Computed values

Task: estimate the PBEsol on rescaled r2SCAN geometries result for a freestanding [10-10]-oriented nanowire, 0.97 nm in diameter, of tungsten carbide (P-6m2, #187) (36 atoms per repeat, as W18C18, 300 K, current along the wire) (remark: not checked against measurements; functionals differ widely on its moments).
Answer: σ/σ_bulk (same constant τ) 0.355